Relaxed structures from a DFT study of these cases:
- a Ga vacancy with added H near the interface of SiO2 on the polar faces of GaN
- a Ga vacancy near the interface of SiO2 on the polar faces of GaN

They can include metastable forms and reference structures, such as a clean host or a free molecule. Learned potentials proposed many of the starting structures, and made any amorphous part.

A periodic cell (Ga78H7N75O73Si33, charge +3, net moment 1 μB), relaxed in HSE06:
266
Lattice="11.4786 0 0 -0.4415 11.4701 0 0.483 -0.349 25.1699" pbc="T T T"
N 2.284 8.858 0.421
N 8.451 7.208 0.502
N 4.582 11.128 0.583
N 9.376 4.185 0.7
N 3.209 5.743 0.72
N 0.103 6.484 0.703
N 5.399 8.015 0.69
N 1.875 0.466 0.844
N 0.993 3.473 0.843
N 6.235 4.887 0.757
N 10.698 9.568 0.816
N 7.712 10.363 0.848
N 10.303 1.2 0.9
N 7.189 1.936 0.891
N 4.096 2.729 0.955
Ga 8.008 5.434 1.213
Ga 1.858 7.078 1.217
Ga 10.246 7.742 1.215
Ga 4.048 9.368 1.154
Ga 6.742 0.124 1.341
Ga 3.703 0.889 1.313
Ga 11.113 4.747 1.337
Ga 4.982 6.206 1.34
Ga 7.197 8.557 1.272
Ga 1.014 10.099 1.288
Ga 8.968 2.436 1.416
Ga 2.745 3.994 1.398
Ga 0.551 1.708 1.478
Ga 5.863 3.181 1.494
Ga 9.453 10.901 1.459
N 8.059 5.494 3.235
N 1.866 7.064 3.226
N 10.24 7.786 3.23
N 4.05 9.351 3.17
N 6.729 0.136 3.322
N 3.656 0.905 3.317
N 11.133 4.731 3.318
N 4.963 6.261 3.342
N 7.187 8.55 3.257
N 1.001 10.081 3.267
N 0.567 1.684 3.414
N 8.935 2.443 3.39
N 5.848 3.186 3.428
N 2.743 3.972 3.351
N 9.414 10.857 3.399
Ga 5.38 8.114 3.772
Ga 1.896 0.382 3.939
Ga 9.369 4.238 3.938
Ga 6.332 4.973 3.883
Ga 3.142 5.767 3.85
Ga 0.097 6.531 3.87
Ga 8.506 7.257 3.862
Ga 2.323 8.832 3.895
Ga 10.73 9.551 3.916
Ga 7.63 10.354 3.888
Ga 4.519 11.099 3.922
Ga 10.277 1.177 3.997
Ga 7.176 1.902 3.984
Ga 4.061 2.68 3.973
Ga 0.978 3.473 3.971
N 5.386 8.106 5.789
N 1.881 0.38 5.911
N 7.151 1.928 5.945
N 0.982 3.465 5.923
N 9.349 4.249 5.919
N 6.295 5.006 5.912
N 3.179 5.761 5.865
N 0.102 6.524 5.876
N 8.491 7.265 5.872
N 2.325 8.827 5.867
N 10.725 9.556 5.892
N 7.623 10.354 5.883
N 4.527 11.102 5.895
N 10.269 1.165 5.965
N 4.061 2.704 5.951
Ga 4.957 6.306 6.026
Ga 7.169 8.566 6.264
Ga 6.722 0.134 6.527
Ga 3.635 0.891 6.542
Ga 0.583 1.666 6.537
Ga 8.923 2.446 6.513
Ga 5.832 3.217 6.527
Ga 2.732 3.984 6.527
Ga 11.134 4.731 6.503
Ga 1.876 7.059 6.466
Ga 10.253 7.799 6.497
Ga 9.404 10.822 6.513
Ga 8.041 5.511 6.556
Ga 4.067 9.339 6.58
Ga 0.999 10.082 6.56
N 1.911 7.046 8.416
N 6.998 8.569 8.389
N 6.743 0.118 8.507
N 3.633 0.92 8.505
N 0.593 1.652 8.508
N 8.9 2.433 8.459
N 5.824 3.253 8.507
N 2.707 4.006 8.493
N 11.135 4.713 8.468
N 10.213 7.8 8.485
N 4.064 9.351 8.491
N 9.404 10.78 8.484
N 8.006 5.5 8.568
N 0.978 10.075 8.55
N 6.071 7.927 8.761
Ga 10.268 1.153 9.002
Ga 0.125 6.524 8.995
Ga 7.153 1.904 9.13
Ga 4.029 2.712 9.092
Ga 9.412 4.158 9.127
Ga 2.365 8.816 9.126
Ga 4.508 11.083 9.107
Ga 1.901 0.377 9.216
Ga 0.936 3.414 9.193
Ga 10.736 9.546 9.232
Ga 7.686 10.475 9.233
Ga 2.88 5.698 9.297
Ga 8.677 7.106 9.34
Ga 6.497 4.735 9.443
H 5.569 7.911 10.539
N 10.223 1.162 10.878
N 0.226 6.513 10.862
N 3.985 2.751 10.972
N 7.116 1.941 11.077
N 9.351 4.201 11.062
N 3.262 5.766 11.11
N 2.372 8.785 11.08
N 7.731 10.341 11.133
N 4.528 11.138 11.101
N 0.891 3.417 11.214
N 8.51 7.262 11.223
N 1.919 0.396 11.277
N 6.23 4.929 11.324
N 10.782 9.471 11.272
Ga 4.105 9.348 11.502
Ga 11.107 4.838 11.627
N 5.485 8.033 11.557
Ga 6.773 0.145 11.729
Ga 3.732 1.021 11.743
Ga 0.419 1.546 11.727
Ga 8.923 2.393 11.665
Ga 9.544 10.903 11.72
Ga 5.703 3.056 11.814
Ga 2.708 3.96 11.827
Ga 1.895 7.026 11.806
Ga 10.384 7.594 11.755
Ga 8.052 5.429 11.861
Ga 1.102 10.031 11.932
Ga 7.306 8.632 12.018
Ga 4.906 6.22 12.113
O 10.609 6.067 13.055
O 10.959 0.358 13.178
O 4.888 2.03 13.23
H 2.739 4.016 13.35
H 1.691 6.853 13.309
O 8.947 2.008 13.42
O 6.205 11.221 13.441
O 8.214 5.286 13.618
O 1.516 9.739 13.651
O 7.532 8.951 13.767
O 4.787 6.247 13.896
Si 9.829 0.964 14.274
Si 9.635 5.584 14.307
Si 7.103 10.363 14.465
O 8.504 11.169 14.753
Si 4.97 2.423 14.854
O 6.085 3.615 14.892
O 3.171 8.041 14.88
O 10.221 4.256 14.96
Si 2.402 9.466 14.967
O 3.57 10.6 14.979
Si 3.901 6.635 15.206
O 3.517 2.931 15.319
O 9.637 6.832 15.315
O 2.762 5.478 15.377
O 10.596 1.699 15.469
O 5.426 1.177 15.745
O 1.005 3.461 15.743
O 6.118 10.245 15.744
Si 10.916 3.206 15.983
Si 2.501 4.003 15.993
O 7.376 5.843 16.036
Si 4.737 11.063 16.015
Si 6.788 4.316 16.191
O 1.526 9.532 16.297
Si 8.518 6.94 16.479
O 4.752 6.774 16.601
O 7.922 3.308 16.723
O 8.19 8.513 16.686
O 10.501 9.845 16.859
O 5.622 4.441 17.306
O 10.35 3.351 17.497
Si 0.491 9.57 17.518
Si 9.033 9.637 17.52
O 4.226 10.804 17.514
O 2.682 4.075 17.562
O 8.127 10.961 17.699
Si 5.269 5.914 17.908
O 9.114 6.444 17.89
Si 8.821 3.195 18.08
O 0.534 8.147 18.304
O 0.903 10.779 18.527
O 6.609 6.41 18.709
O 8.575 1.805 18.835
Si 4.886 -0.185 19.05
Si 8.018 0.302 19.009
Si 2.753 4.845 18.966
O 4.078 5.784 18.978
O 9.394 9.183 19.032
O 8.357 4.346 19.126
Si 8.139 5.952 19.092
O 6.43 0.254 19.152
O 1.461 5.784 19.198
O 4.006 1.151 19.317
Si 0.998 7.281 19.594
O 2.876 3.642 20.007
O 4.036 10.03 20.016
Si 1.194 -0.158 20.058
O 2.279 8.018 20.244
O 1.646 1.376 20.289
Si 3.116 2.083 20.308
Si 9.439 10.096 20.376
O 8.156 11.067 20.354
O 8.605 6.614 20.477
O 10.7 11.09 20.498
O 11.242 7.125 20.655
Si 2.872 9.356 20.928
O 1.68 10.437 21.043
Si 9.783 7.362 21.294
O 9.486 8.943 21.494
O 3.934 2.195 21.697
O 5.363 0.059 22.313
O 3.238 8.929 22.466
Si 4.825 1.478 22.804
O 9.672 6.753 22.826
O 5.724 8.957 23.42
O 4.922 4.482 23.51
O 11.062 4.571 23.544
O 1.11 7.643 23.513
O 6.026 2.24 23.597
O 9.752 2.221 23.629
O 2.322 5.037 23.573
O 1.118 1.198 23.748
O 8.361 4.43 23.666
O 6.969 6.556 23.653
Ga 5.605 10.702 23.736
O 7.787 -0.245 23.825
O 4.269 6.912 23.81
O 8.301 8.627 23.85
Si 2.27 8.703 23.754
O 9.911 10.643 23.849
Ga 6.6 4.001 23.937
Ga 0.752 5.892 23.887
Si 8.525 7.04 23.919
O 1.618 10.195 23.877
O 3.707 1 23.958
Si 9.788 3.76 24.037
Ga 10.849 0.892 24.073
Si 3.772 5.385 24.077
Si 5.732 7.551 24.073
Si 2.305 0.273 24.246
Si 8.441 10.164 24.239
H 7.648 1.559 25.035
H 1.478 3.065 24.99
H 11.127 9.345 24.97
H 4.672 2.4 25.109

A periodic cell (Ga78H7N75O73Si33, charge +2), relaxed in HSE06:
266
Lattice="11.4786 0 0 -0.4415 11.4701 0 0.483 -0.349 25.1699" pbc="T T T"
N 2.296 8.844 0.431
N 8.453 7.198 0.518
N 4.583 11.112 0.594
N 9.379 4.177 0.699
N 6.24 4.873 0.738
N 3.214 5.726 0.703
N 0.115 6.473 0.706
N 5.406 8.007 0.691
N 1.88 0.455 0.846
N 1.001 3.464 0.845
N 10.707 9.558 0.817
N 10.308 1.19 0.903
N 7.192 1.931 0.895
N 7.716 10.344 0.872
N 4.101 2.719 0.96
Ga 8.005 5.417 1.231
Ga 1.875 7.059 1.237
Ga 10.258 7.731 1.221
Ga 4.059 9.35 1.183
Ga 6.744 0.119 1.345
Ga 3.708 0.88 1.326
Ga 11.117 4.737 1.346
Ga 4.986 6.189 1.336
Ga 7.19 8.539 1.309
Ga 1.025 10.086 1.297
Ga 8.972 2.429 1.423
Ga 2.753 3.99 1.414
Ga 0.558 1.7 1.485
Ga 5.868 3.182 1.509
Ga 9.464 10.891 1.467
N 8.047 5.476 3.242
N 1.891 7.043 3.236
N 10.258 7.774 3.228
N 4.068 9.323 3.198
N 6.734 0.135 3.321
N 3.665 0.888 3.318
N 11.136 4.723 3.317
N 4.967 6.237 3.289
N 7.173 8.53 3.322
N 1.008 10.069 3.27
N 0.575 1.675 3.415
N 8.943 2.433 3.389
N 5.854 3.19 3.432
N 2.752 3.97 3.357
N 9.424 10.849 3.404
Ga 5.343 8.03 3.84
Ga 1.903 0.372 3.946
Ga 9.37 4.23 3.947
Ga 6.301 4.991 3.946
Ga 3.195 5.758 3.912
Ga 0.122 6.516 3.883
Ga 8.534 7.223 3.854
Ga 2.328 8.815 3.908
Ga 10.74 9.539 3.927
Ga 7.636 10.366 3.879
Ga 4.53 11.083 3.929
Ga 10.287 1.174 4.006
Ga 7.178 1.907 3.988
Ga 4.067 2.672 3.979
Ga 0.989 3.47 3.978
N 1.886 0.37 5.91
N 7.165 1.913 5.937
N 4.063 2.686 5.938
N 0.98 3.458 5.918
N 9.356 4.245 5.915
N 6.292 4.996 5.919
N 3.208 5.746 5.876
N 0.121 6.52 5.876
N 8.515 7.252 5.874
N 5.371 8.011 5.876
N 2.336 8.822 5.871
N 10.734 9.55 5.897
N 7.627 10.339 5.898
N 4.544 11.088 5.894
N 10.275 1.155 5.968
Ga 7.164 8.536 6.038
Ga 6.73 0.134 6.54
Ga 3.642 0.883 6.539
Ga 0.593 1.666 6.544
Ga 8.929 2.446 6.517
Ga 5.836 3.202 6.532
Ga 2.733 3.976 6.538
Ga 11.139 4.728 6.515
Ga 4.947 6.221 6.54
Ga 1.906 7.04 6.484
Ga 10.278 7.789 6.515
Ga 9.416 10.815 6.523
Ga 8.034 5.495 6.57
Ga 4.082 9.327 6.577
Ga 1.012 10.073 6.568
N 1.994 7.032 8.42
N 6.755 0.163 8.514
N 3.637 0.911 8.494
N 0.618 1.673 8.509
N 8.911 2.445 8.456
N 5.822 3.243 8.486
N 2.71 4.013 8.482
N 11.122 4.723 8.469
N 10.271 7.792 8.487
N 4.085 9.39 8.487
N 9.44 10.806 8.49
N 7.964 5.523 8.553
N 6.97 8.587 8.632
N 0.997 10.076 8.552
N 5.979 8.126 8.871
Ga 10.305 1.203 9.004
Ga 4.028 2.72 9.048
Ga 0.231 6.503 8.994
Ga 7.137 2 9.128
Ga 9.36 4.191 9.119
Ga 3.319 5.756 9.125
Ga 2.387 8.804 9.12
Ga 4.522 11.119 9.119
Ga 1.912 0.383 9.215
Ga 0.975 3.467 9.178
Ga 6.123 5.033 9.207
Ga 10.759 9.539 9.239
Ga 8.747 7.058 9.326
Ga 7.748 10.681 9.285
H 5.493 7.852 10.596
N 10.23 1.178 10.881
N 3.978 2.761 10.931
N 0.223 6.528 10.857
N 7.118 1.963 11.074
N 9.347 4.218 11.053
N 3.28 5.786 11.058
N 2.383 8.805 11.072
N 7.739 10.378 11.146
N 4.531 11.158 11.107
N 0.891 3.439 11.201
N 6.188 4.976 11.248
N 8.518 7.277 11.2
N 1.924 0.408 11.279
N 10.788 9.482 11.271
Ga 4.103 9.372 11.523
Ga 11.102 4.852 11.605
N 5.475 8.048 11.598
Ga 6.764 0.188 11.744
Ga 3.737 1.058 11.739
Ga 0.437 1.581 11.698
Ga 8.921 2.418 11.657
Ga 5.7 3.12 11.722
Ga 1.922 7.004 11.743
Ga 10.388 7.597 11.747
Ga 9.567 10.919 11.732
Ga 2.718 4.012 11.76
Ga 7.994 5.425 11.785
Ga 1.11 10.035 11.923
Ga 7.314 8.636 11.998
Ga 4.882 6.195 12.124
O 10.612 6.075 13.052
O 10.949 0.356 13.189
O 4.882 2.053 13.192
H 2.763 4.035 13.29
H 1.727 6.878 13.257
O 8.932 2.004 13.411
O 6.188 11.233 13.448
O 8.186 5.319 13.559
O 7.536 8.972 13.749
O 1.496 9.737 13.652
O 4.785 6.259 13.917
Si 9.817 0.969 14.268
Si 9.599 5.594 14.264
Si 7.096 10.372 14.459
Si 4.946 2.428 14.813
O 8.487 11.183 14.771
O 6.062 3.618 14.885
O 10.164 4.262 14.945
O 3.155 8.046 14.908
Si 2.383 9.466 14.962
O 3.553 10.601 14.97
Si 3.892 6.641 15.213
O 3.492 2.931 15.295
O 9.605 6.83 15.294
O 2.753 5.487 15.396
O 10.581 1.711 15.463
O 5.399 1.184 15.716
O 0.974 3.494 15.723
O 6.105 10.247 15.736
Si 10.886 3.226 15.959
Si 2.481 4.003 15.977
O 7.357 5.83 16.03
Si 4.724 11.07 15.994
Si 6.764 4.306 16.184
O 1.509 9.546 16.297
Si 8.499 6.928 16.466
O 4.742 6.779 16.614
O 7.893 3.293 16.722
O 8.17 8.502 16.688
O 10.482 9.835 16.862
O 5.605 4.434 17.306
O 10.328 3.362 17.481
Si 0.476 9.566 17.515
Si 9.013 9.625 17.517
O 4.221 10.812 17.499
O 2.658 4.048 17.554
O 8.107 10.949 17.701
Si 5.253 5.906 17.909
O 9.096 6.434 17.88
Si 8.804 3.189 18.069
O 0.524 8.142 18.302
O 0.882 10.773 18.531
O 6.593 6.399 18.717
O 8.569 1.797 18.828
Si 4.872 -0.188 19.037
Si 8.005 0.297 19.006
Si 2.734 4.825 18.953
O 4.059 5.763 18.975
O 9.376 9.174 19.032
O 8.342 4.336 19.121
Si 8.126 5.943 19.087
O 6.416 0.254 19.154
O 1.445 5.772 19.187
O 3.989 1.145 19.305
Si 0.989 7.271 19.589
O 2.853 3.627 20.003
O 4.019 10.027 20.004
Si 1.18 -0.173 20.064
O 2.276 8.003 20.235
O 1.637 1.359 20.302
Si 3.106 2.071 20.308
Si 9.423 10.086 20.376
O 8.142 11.062 20.352
O 8.602 6.601 20.471
O 10.685 11.079 20.503
O 11.234 7.121 20.653
Si 2.864 9.341 20.924
O 1.663 10.413 21.043
Si 9.774 7.351 21.297
O 9.47 8.932 21.493
O 3.939 2.178 21.688
O 5.366 0.044 22.323
O 3.241 8.914 22.458
Si 4.828 1.467 22.804
O 9.666 6.747 22.829
O 5.731 8.947 23.412
O 4.933 4.485 23.486
O 11.066 4.57 23.544
O 1.122 7.632 23.517
O 6.028 2.235 23.588
O 9.767 2.216 23.625
O 2.332 5.029 23.55
O 1.12 1.176 23.742
O 8.368 4.418 23.652
O 6.973 6.549 23.658
O 4.273 6.909 23.812
Si 2.288 8.687 23.762
Ga 5.6 10.688 23.754
O 7.783 -0.26 23.852
Ga 6.605 3.994 23.94
Ga 0.767 5.88 23.899
Si 8.527 7.031 23.934
O 8.305 8.617 23.86
O 1.639 10.182 23.878
O 9.906 10.635 23.861
O 3.707 0.998 23.956
Si 9.793 3.755 24.038
Ga 10.852 0.882 24.083
Si 3.779 5.376 24.069
Si 5.737 7.546 24.079
Si 2.311 0.261 24.251
Si 8.441 10.149 24.261
H 7.648 1.557 25.04
H 1.49 3.058 24.993
H 11.137 9.334 24.972
H 4.675 2.39 25.115

A periodic cell (Ga78H7N75O73Si33, charge +2, net moment 2 μB), relaxed in HSE06:
266
Lattice="11.4786 0 0 -0.4415 11.4701 0 0.483 -0.349 25.1699" pbc="T T T"
N 2.291 8.854 0.428
N 8.454 7.206 0.506
N 4.585 11.122 0.591
N 9.377 4.184 0.701
N 6.239 4.883 0.748
N 3.212 5.737 0.714
N 0.108 6.482 0.709
N 5.404 8.014 0.687
N 1.878 0.463 0.847
N 0.997 3.471 0.847
N 10.703 9.565 0.82
N 10.306 1.196 0.904
N 7.191 1.934 0.894
N 7.715 10.359 0.852
N 4.099 2.725 0.959
Ga 8.008 5.432 1.229
Ga 1.866 7.071 1.232
Ga 10.25 7.739 1.228
Ga 4.057 9.36 1.175
Ga 3.707 0.886 1.326
Ga 11.115 4.744 1.348
Ga 4.986 6.203 1.342
Ga 7.196 8.553 1.29
Ga 1.02 10.094 1.298
Ga 6.746 0.121 1.353
Ga 8.97 2.435 1.424
Ga 2.75 3.994 1.409
Ga 0.555 1.705 1.487
Ga 5.867 3.183 1.504
Ga 9.455 10.897 1.47
N 8.055 5.493 3.241
N 1.878 7.055 3.232
N 10.246 7.78 3.235
N 4.063 9.336 3.186
N 6.736 0.133 3.325
N 3.662 0.897 3.32
N 11.135 4.728 3.321
N 4.968 6.255 3.314
N 7.185 8.544 3.269
N 1.007 10.075 3.271
N 0.572 1.68 3.417
N 8.94 2.441 3.39
N 5.853 3.189 3.43
N 2.748 3.973 3.356
N 9.417 10.853 3.404
Ga 5.383 8.081 3.815
Ga 1.9 0.378 3.947
Ga 9.368 4.239 3.948
Ga 6.319 4.983 3.912
Ga 3.171 5.766 3.878
Ga 0.107 6.526 3.883
Ga 8.509 7.254 3.879
Ga 2.33 8.824 3.906
Ga 10.734 9.546 3.926
Ga 7.632 10.347 3.904
Ga 4.528 11.091 3.931
Ga 10.28 1.175 4.006
Ga 7.179 1.903 3.991
Ga 4.066 2.677 3.98
Ga 0.983 3.473 3.981
N 5.394 8.073 5.824
N 1.884 0.375 5.912
N 7.157 1.923 5.942
N 4.063 2.695 5.945
N 0.982 3.462 5.924
N 9.35 4.249 5.919
N 6.297 4.998 5.915
N 3.192 5.753 5.87
N 0.114 6.521 5.879
N 8.499 7.265 5.878
N 2.334 8.821 5.872
N 10.732 9.553 5.895
N 7.628 10.349 5.888
N 4.538 11.096 5.897
N 10.273 1.163 5.968
Ga 4.96 6.283 6.226
Ga 7.177 8.562 6.303
Ga 6.732 0.134 6.54
Ga 3.64 0.885 6.544
Ga 0.587 1.665 6.547
Ga 8.925 2.448 6.522
Ga 5.833 3.207 6.541
Ga 2.734 3.976 6.54
Ga 11.135 4.728 6.516
Ga 1.89 7.049 6.485
Ga 10.264 7.792 6.511
Ga 9.41 10.82 6.522
Ga 8.041 5.51 6.574
Ga 4.081 9.332 6.582
Ga 1.007 10.075 6.565
N 1.959 7.024 8.425
N 7.033 8.581 8.411
N 6.756 0.129 8.512
N 3.634 0.907 8.5
N 0.597 1.654 8.512
N 8.904 2.441 8.46
N 5.824 3.231 8.5
N 2.702 3.995 8.491
N 11.12 4.712 8.472
N 10.24 7.789 8.487
N 4.083 9.363 8.491
N 0.993 10.067 8.549
N 9.415 10.784 8.488
N 7.972 5.514 8.564
N 6.022 8.021 8.742
Ga 10.27 1.166 9.004
Ga 0.173 6.506 8.997
Ga 7.149 1.941 9.133
Ga 4.03 2.707 9.07
Ga 9.365 4.186 9.127
Ga 2.38 8.799 9.121
Ga 4.523 11.097 9.109
Ga 1.904 0.374 9.214
Ga 0.946 3.435 9.188
Ga 3.131 5.715 9.223
Ga 10.747 9.537 9.227
Ga 7.694 10.479 9.235
Ga 6.256 4.919 9.323
Ga 8.652 7.133 9.305
H 5.567 7.892 10.537
N 10.223 1.165 10.88
N 0.223 6.515 10.861
N 3.979 2.748 10.953
N 7.117 1.942 11.078
N 9.347 4.204 11.061
N 3.258 5.762 11.11
N 2.378 8.786 11.074
N 7.733 10.346 11.136
N 4.532 11.139 11.101
N 0.886 3.42 11.209
N 8.507 7.266 11.204
N 1.92 0.394 11.275
N 6.206 4.94 11.298
N 10.785 9.472 11.265
Ga 4.112 9.344 11.489
Ga 11.1 4.839 11.613
N 5.486 8.029 11.555
Ga 6.776 0.153 11.725
Ga 3.735 1.028 11.733
Ga 0.424 1.555 11.71
Ga 8.919 2.401 11.659
Ga 10.375 7.589 11.73
Ga 9.548 10.903 11.711
Ga 5.704 3.08 11.766
Ga 2.706 3.972 11.801
Ga 8.02 5.424 11.813
Ga 1.9 7.009 11.777
Ga 1.105 10.024 11.922
Ga 7.308 8.627 12.005
Ga 4.898 6.206 12.11
O 10.61 6.067 13.051
O 10.954 0.349 13.18
O 4.884 2.042 13.213
H 2.732 3.989 13.328
H 1.697 6.884 13.288
O 8.946 2.008 13.417
O 6.204 11.241 13.443
O 8.196 5.308 13.584
O 1.506 9.743 13.65
O 7.524 8.961 13.76
O 4.786 6.263 13.903
Si 9.826 0.962 14.265
Si 9.614 5.589 14.278
Si 7.099 10.371 14.456
Si 4.958 2.426 14.83
O 8.498 11.174 14.765
O 6.072 3.619 14.89
O 3.165 8.05 14.902
O 10.186 4.26 14.955
Si 2.392 9.471 14.961
O 3.559 10.607 14.977
Si 3.899 6.643 15.205
O 3.507 2.933 15.314
O 9.62 6.83 15.301
O 2.761 5.486 15.386
O 10.593 1.702 15.462
O 5.412 1.185 15.735
O 0.989 3.482 15.73
O 6.111 10.251 15.738
Si 10.9 3.215 15.964
Si 2.491 4.007 15.981
O 7.365 5.838 16.035
Si 4.732 11.071 16.003
Si 6.775 4.312 16.186
O 1.517 9.544 16.295
Si 8.51 6.935 16.468
O 4.75 6.778 16.606
O 7.907 3.302 16.722
O 8.181 8.508 16.686
O 10.491 9.845 16.861
O 5.615 4.438 17.308
O 10.34 3.353 17.486
Si 0.484 9.571 17.514
Si 9.022 9.633 17.515
O 4.227 10.809 17.506
O 2.664 4.066 17.557
O 8.115 10.957 17.7
Si 5.263 5.912 17.905
O 9.106 6.442 17.882
Si 8.814 3.193 18.071
O 0.529 8.148 18.301
O 0.894 10.778 18.528
O 6.602 6.406 18.713
O 8.571 1.804 18.832
Si 4.879 -0.185 19.042
Si 8.011 0.302 19.007
Si 2.744 4.838 18.957
O 4.069 5.777 18.974
O 9.383 9.182 19.03
O 8.354 4.343 19.121
Si 8.134 5.949 19.086
O 6.423 0.257 19.156
O 1.455 5.782 19.195
O 3.998 1.15 19.309
Si 0.994 7.28 19.591
O 2.869 3.638 20.003
O 4.027 10.032 20.011
Si 1.188 -0.162 20.059
O 2.276 8.018 20.238
O 1.641 1.372 20.291
Si 3.112 2.08 20.307
Si 9.432 10.094 20.374
O 8.15 11.068 20.352
O 8.605 6.61 20.471
O 10.694 11.088 20.496
O 11.238 7.126 20.652
Si 2.868 9.353 20.928
O 1.673 10.432 21.043
Si 9.778 7.359 21.294
O 9.48 8.94 21.49
O 3.936 2.186 21.691
O 5.362 0.051 22.323
O 3.238 8.924 22.462
Si 4.826 1.474 22.806
O 9.667 6.752 22.825
O 5.727 8.955 23.413
O 4.927 4.486 23.5
O 11.062 4.577 23.545
O 1.117 7.64 23.516
O 6.027 2.241 23.59
O 9.765 2.223 23.626
O 2.328 5.036 23.564
O 1.12 1.189 23.746
O 8.365 4.423 23.656
O 6.972 6.557 23.653
O 7.787 -0.25 23.827
O 4.271 6.913 23.809
O 8.306 8.627 23.848
Si 2.281 8.697 23.762
O 9.91 10.643 23.849
Ga 5.605 10.697 23.751
Ga 6.603 4.001 23.944
Ga 0.76 5.89 23.901
Si 8.527 7.041 23.927
O 1.631 10.192 23.878
O 3.706 1.004 23.958
Si 9.791 3.762 24.041
Ga 10.852 0.89 24.084
Si 3.776 5.384 24.077
Si 5.735 7.552 24.076
Si 8.443 10.162 24.246
Si 2.308 0.269 24.252
H 7.65 1.556 25.038
H 1.483 3.064 24.994
H 11.132 9.34 24.974
H 4.671 2.395 25.114
